Calculated properties

1. trigonal RaCd2P2 in P-3m1: PET-MAD-S 1.6 (machine-learned potential) Voigt–Reuss–Hill shear modulus 24.36 GPa, Young's modulus (Voigt–Reuss–Hill average) 62.77 GPa, elastic stiffness constant C11 85.19 GPa, elastic stiffness constant C12 30.72 GPa, elastic stiffness constant C13 25.99 GPa, elastic stiffness constant C33 112.0 GPa
2. tetragonal Ti2NbGe2 in P4/mbm, neutral Va_Ti center, 40-atom cell: vdW-DF-cx DOS near EF (about ±0.4 eV) 0.607 states/eV per atom
3. hexagonal FrCsMn2Br6 in P-6m2: PBEsol (remark: not the ground state) electron effective mass m* 1.35 m_0
4. Rh3Co7 in Amm2, (010) surface, 12.8 Å film: GAM work function Φ 4.09 eV
5. tetragonal Ti2FePt in P4/mmm, Ta_Ti center, 1 in 16: r²SCAN+SOC substitutional energy 0.65 eV
6. Sr2SnI6 in C2/m: LDA hole eff. mass (directional harmonic avg.) 1.213 m_0
7. YIrPtSi2 in P4/nmm: PET-MAD-S 1.6 (machine-learned potential) (remark: without LO-TO splitting) highest optical phonon frequency at Γ 417 1/cm
8. HfSSe, freestanding sheet: rev-vdW-DF2 electron affinity 5.16 eV
9. Na5HCl4 in I4/mmm: WC heat of formation -1.61 eV atom⁻¹
10. hexagonal Y3PtAl3Si2(10-10) in P-62m, 11.8 Å film: MS-B86bl (remark: doubtful) DOS near EF (about ±0.2 eV) 0.290 states/eV per atom
11. orthorhombic Sc3P in Pnma, Mg_Sc center (3-fold site), 1 in 24: HSE06 substitutional energy 0.81 eV
12. monoclinic NaTlS2 in C2/m: r2SCAN average volume per atom 22.2 Å³ per atom